chlorinated monoclinic HfO2(-111), with 2.3 terminal Cl and 6.9 bridging Cl per nm², reaction Ru(tmm)(CO)3 → Ru(tmm)(CO)2* + CO (Ru(tmm)(CO)3 = tricarbonyl(trimethylenemethane)ruthenium), 1.31 nm² cell, gas at 10 Pa | transition-state theory on r2SCAN+rVV10 (remark: this method missed its lab check on sticking probabilities; includes the strain of a crowded layer) | log10 of the net turnover frequency in s⁻¹ at 150 °C, neglecting competing reactions: -16.2 | log10 of the net turnover frequency in s⁻¹ at 250 °C, neglecting competing reactions: -12.9 | log10 of the net turnover frequency in s⁻¹ at 350 °C, neglecting competing reactions: -10.7 | log10 of the net turnover frequency in s⁻¹ at 450 °C, neglecting competing reactions: -9.0
amorphous SiO2 with 4.1 OH per nm², reaction O-H* + CCTBA → O-Co2(CO)6(C6H10·H)* (CCTBA = dicobalt hexacarbonyl tert-butylacetylene) at a full inhibitor layer of (dimethylamino)trimethylsilane (bound by SiMe3(NMe2) + H* → SiC3H9* + C2H7N; 2.8 per nm²), 1.45 nm² cell, gas at 10 Pa | transition-state theory on rev-vdW-DF2//r2SCAN+rVV10 (remark: not checked against measurements; a structure isn't fully relaxed; from a constrained structure, not a true saddle; one patch of a glass that a learned potential made; other bonds change too; the final products' energy is unknown; the slab has a lower form; with estimated vibrations) | log10 of the net turnover frequency in s⁻¹ at 150 °C, neglecting competing reactions: -49.8 | log10 of the net turnover frequency in s⁻¹ at 250 °C, neglecting competing reactions: -40.9 | log10 of the net turnover frequency in s⁻¹ at 350 °C, neglecting competing reactions: -34.9